First-principles data

[DFT-PBEsol] Zn₃BeS₂TeSe (space group No. 38): static permittivity = 9.7
[DFT-HSE06] InZrLu₂O (space group No. 123): computed band gap = 0.00 eV
[DFT-r2SCAN] MoTiSi (space group No. 129): volume = 15.4 Å³ per atom
[DFT-r2SCAN] Cd₃SrC₄N₈ (space group No. 166): computed band gap = 2.71 eV
[r²SCAN+D3(BJ)] rock salt CaO, uniaxial [110] strain of -0.8%: lowest optical phonon at the zone centre (negative if imaginary) = 288.4 cm⁻¹, mean electronic relative permittivity = 3.532, long-wavelength refractive index (mean over directions) = 1.879 [lab value: unstrained CaO (Fm-3m): refractive index = 1.838 (free lime in clinker); unstrained CaO (NaCl type, Fm-3m): electronic permittivity = 3.28]
[AFQMC] InZnPTe (space group No. 160): cohesive energy = 2.916 eV/atom
[DFT-PBEsol] Cu₄LiRh (space group No. 216): energy of formation = 0.06 eV per atom
[r²SCAN+SOC] HgCd₂Mg₃Te₆ (space group No. 156): volume = 34.5 Å³ per atom
[PET-OMAD-S (machine-learned potential)] Hg₇SeTe₆ (space group No. 160): lowest optical phonon at the zone centre (negative if imaginary) = 10.00 cm⁻¹
[DFT-HSE06] ScMnFe2Co2 (space group Imm2) (remark: doubtful: it relaxed to a cell whose proportions differ from the given one's by over 8%): net moment = 2.08 μB per atom
[rVV10] TiZrS₆ (space group No. 6), sheared by +3.6% between the [010] and [001] axes: energy relative to the unstrained cell = 1.507 meV/atom, shear stress = 0.652 GPa
[DFT (LDA)] rock-salt ScSe (space group Fm-3m), +0.75% biaxial strain in the (110) plane: lowest optical phonon at the zone centre (negative if imaginary) = 245.5 cm⁻¹